DFT results

Task: estimate the RPBE ΔSCF on r²SCAN+rVV10 geometries result for a surface W atom (bonded to 10 W, and to Cl of the adsorbate; 0.1 Å above the adsorbate-free surface's top heavy atom) beside intact adsorbed HCl on uncovered (110) face of tungsten (areal coverage of 0.88 per square nanometer) (remark: its lab check passed, but had no case like this; at best metastable, as a reacted form is lower).
Answer: core-level W 4f7/2 binding energy (from the Fermi level, calibrated to one measured line) 31.27 eV and core-level W 4f7/2 binding-energy shift (relative to the substrate's own line) -0.12 eV